Calculated properties

Calculations on the etch step (*O)SiF3 + HF(g) + NH3(g) → *OH + NH3(g) + SiF4(g) (HF breaking the last Si-O back bond, with NH3 as the proton's relay; once the site has reacted with 2 HF) on α-quartz SiO2(10-10) with 7.6 vicinal silanols per nm² (1.31 nm² cell) with HSE06-D3(BJ)//r²SCAN+rVV10 with a CCSD(T) cluster correction (remark: not checked against measurements) yield an overall reaction energy (isolated reactants to isolated products) of -0.06 eV and a reaction energy from separated reactants to adsorbed products of -1.01 eV.

Calculations on substitutional Ge on an Hf site near the amorphous HfO2/amorphous SiO2 interface (0.1 Å into the amorphous HfO2 from interface 2, at a site bonded to 7 O, Fermi level at the VBM of amorphous HfO2, against Ge and hcp Hf) with DFT-r2SCAN (remark: one site in one model; not converged with the cell's size; not checked against measurements) yield a ΔEf, charge state +1 of 7.37 eV.

Calculations on a B–vacancy defect pair (B_C–Vac_C) in 4H-silicon carbide (#186) (on the quasi-cubic site of C and the quasi-cubic site of C, net spin 0 μB at charge +1 and 1 μB at charge 0) with HISS (remark: such values missed their lab check) yield a PL band width W(0 K) for hole capture by the 0 state of 0.45 eV.

With DFT-r2SCAN, we obtain for N on O's site next to a vacancy of O in beta-Ga2O3 (C2/m) (on the O site with 3 Ga neighbours at a mean 1.91 Å and the O site with 4 Ga neighbours at a mean 2.01 Å, net spin 1 μB at charge 0 and 0 μB at charge -1, in a metastable form at charge -1) (remark: one charge is never the lowest (negative U); the host also self-traps holes; such values missed their lab check) a PL band width W(0 K) for hole capture by the -1 state of 0.49 eV.

Calculations on an O atom (bonded to 2 In and 1 Zn at 1.89 to 2.12 Å) in In-Ga-Zn oxide (amorphous, 5:1:3 metal atomic ratio) (defect-free, quenched sample 5) with HSE06 on r²SCAN geometries (remark: such values missed their lab check; a learned potential made the glass) yield a nuclear quadrupole coupling constant C_Q of ¹⁷O of 4.53 MHz.

Calculations on an O atom (bonded to 1 In, 2 Ga and 1 Zn; 2.98 Å from the defect) at interstitial H (charge -1; as H on metal; nearest metals Ga at 1.6 Å, In at 2.0 Å, Zn at 3.0 Å, Ga at 3.1 Å and In at 3.5 Å) in In-Ga-Zn oxide (amorphous, 2:3:1 metal atomic ratio) with HSE06 on r²SCAN geometries (remark: such values missed their lab check; a learned potential made the glass; usually not the lowest form at this charge; includes a lasting rearrangement of the glass) yield a nuclear quadrupole coupling constant C_Q of ¹⁷O of -3.71 MHz.

With BEEF-vdW on rescaled rev-vdW-DF2 geometries, we obtain for Sn in place of one Si atom 3.4 Å below the Si/Ti-terminated TiSi(210) surface (axes b < c < a) (remark: the same calculation in rev-vdW-DF2 missed its lab check on pure metals) an impurity formation energy E_form for Sn in place of Si, relative to the elemental solids α-Sn and Si of 2.26 eV and an E_segr from a like site at 5.0 Å depth to this site (negative if exothermic) of 0.12 eV.

With r²SCAN+rVV10, we obtain for the etch step HCl(g) → Cl (on 1 Al) + H (on 1 O), with the surface's O-Al and O-Al parted (HCl splitting its H-Cl bond, starting over Al and O) on amorphous Al2O3 with 7.2 F per nm² (1.11 nm² cell) (remark: not checked against measurements; one patch of a glass that a learned potential made; the surface is metastable, as it has a lower form) an adsorption energy ΔE_ads of the unreacted species (more negative = more strongly bound) of -0.68 eV.

Calculations on C on O's site next to Sc on Hf's site in monoclinic HfO2 (P21/c) (charge 0, spin 1/2, on the O site with 3 Hf at a mean 2.08 Å, about C1 symmetry, nucleus: Hf with 6 O at 2.01 to 2.29 Å and 1 C at 2.49 Å, 2.49 Å from the atom with the most spin) with PBEsol on HSE06 geometries (remark: the isotropic part lacks core polarization) yield a ¹⁷⁷Hf Fermi contact hyperfine interaction of 80.8 MHz and a dipolar ¹⁷⁷Hf hyperfine coupling constant T (A∥ = a_iso + 2T) of 6.90 MHz.

With rev-vdW-DF2, we obtain for an ordered monolayer of the phosphonic acid C11H25O4P (R-PO(OH)2 → RPO3H* + ½ H2, R = 11-hydroxyundecyl) on bare (110) surface of NiAl (3.46 molecules per nm², 2 per cell) (remark: not checked against measurements) a per-molecule reaction energy ΔEr (from the uncoated surface and gaseous reactant, ΔEr < 0 favorable) of -3.14 eV, a SAM formation energy per area vs the unfunctionalized surface and gas-phase precursor (favorable when negative) of -10.9 eV/nm² and a work function of the bare surface of 4.92 eV.

Calculations on the aqueous equilibrium [As(C2O4)(OH)4]⁻ + C2H2O4 ⇌ [As(C2O4)2(OH)2]⁻ + 2 H2O (ligand, in any protonation state: oxalate) with PBE0-D3(BJ)/SMD//B3LYP-D4 with no outer waters (remark: not checked against measurements, and ωB97M-V/SMD's mean absolute error on binding constants is 9.3 log units) yield a common logarithm of the reaction equilibrium constant at 25 °C of 4.0.

Calculations on Cl replacing As in gallium arsenide (GaAs) (net spin 1 μB at charge +1 and 0 μB at charge 0) with HISS (remark: one charge is never the lowest (negative U); one vibration describes it poorly; such barriers missed their lab check, and real ones can be far lower) yield a classical electron trapping barrier from configuration-coordinate potential energy curves, defect charge +1 before capture of 0.16 eV.

Calculations on Se replacing O in dysprosium oxide (Dy2O3) (#206) with DFT-r2SCAN yield a Bader charge on Se for defect charge state q = +6 of 1.90 e, a Bader charge on Se for defect charge state q = +4 of 0.79 e, a Bader charge on Se for defect charge state q = +2 of -0.31 e, a Bader charge on Se for defect charge state q = 0 of -1.23 e and a Bader charge on Se for defect charge state q = -1 of -1.25 e.

With RPBE//r²SCAN+rVV10, we obtain for the reaction N(surface) + 3/2 Br2(g) → 3 Br(surface) + 1/2 N2(g) on reconstructed clean β-Si3N4(0001) surface after replacement of 2.0 N atoms per nm² with 3 Br each (1.50 nm² cell) (remark: not checked against measurements; a rebuilt layer, which a real surface needn't reach; its edge-sharing tetrahedra may be unusually reactive) a mean energy of reaction for building up this coverage from zero of -6.48 eV.

With HSE06 on r²SCAN geometries, we obtain for hexagonal AlN (P63mc) with In substituting for 2.78% of the Al atoms (1.3×10²¹ cm⁻³) (periodic array of neutral dopants, at the undoped r2SCAN lattice, no spin-orbit coupling) (remark: not checked against measurements) a number of mobile carriers per dopant in the bands of the host of 0.00, a computed band gap of the pristine host of 5.582 eV and a computed eigenvalue gap between occupied and empty bands of the doped system on the k-mesh used of 5.380 eV.

Calculations on the reaction CCHCHCHCC* → CCCHCHCC* + H* on Rh(100) with optB88-vdW//rev-vdW-DF2 (remark: not checked against measurements) yield a ΔE_rxn (species adsorbed separately) of -0.03 eV.